DFT results

monoclinic MoO2ICl in Cc, No. 9; r²SCAN; r²SCAN energy gap without spin-orbit interaction: 0.85 eV
triclinic C8H8BrNO in P-1, No. 2; r²SCAN; r²SCAN energy gap without spin-orbit interaction: 3.31 eV
monoclinic Ba3TiTa4O15 in Pc, No. 7; r²SCAN; r²SCAN energy gap without spin-orbit interaction: 2.92 eV
pyrite-type SnO2 in Pa-3, No. 205; r²SCAN; r²SCAN energy gap without spin-orbit interaction: 1.59 eV; vs measured: SnO2 (P42/mnm): band gap = 3.6 eV (n-type)
orthorhombic RbAgBrCl in Cmcm, No. 63; r²SCAN; r²SCAN energy gap without spin-orbit interaction: 2.37 eV
hexagonal PF5 in P6_3/mmc, No. 194; r²SCAN; r²SCAN energy gap without spin-orbit interaction: 8.58 eV
monoclinic K2BaThTe4 in P2/m, No. 10; r²SCAN; r²SCAN energy gap without spin-orbit interaction: 1.71 eV
monoclinic C6H9ClN2O2 in C2/c, No. 15; r²SCAN; r²SCAN energy gap without spin-orbit interaction: 4.47 eV
orthorhombic AcCuZr2N4 in Cmcm, No. 63; r²SCAN; r²SCAN energy gap without spin-orbit interaction: 0.32 eV
Tl3Ba2PaO6 in C2/m; r²SCAN; r²SCAN energy gap without spin-orbit interaction: 2.31 eV
C3H14F5N in P-1; r²SCAN; r²SCAN energy gap without spin-orbit interaction: 8.38 eV
rhombohedral Na3In3HfS8 in R-3m, No. 166; r²SCAN; r²SCAN energy gap without spin-orbit interaction: 1.87 eV